With DFT (PBEsol), we obtain for a (010) film of BeZnSe2 (about 8 Å thick ({110} on the underlying cubic axes), with Te for the outermost Se) a computed lowest direct bandgap of 1.294 eV.
Calculations on the (110) face of Mg-Zr-Ni-Bi compound MgZrNi₂Bi₂ (I4̄2d) (4.4 Å film) with r2SCAN meta-GGA yield a computed lowest direct bandgap of 0.437 eV.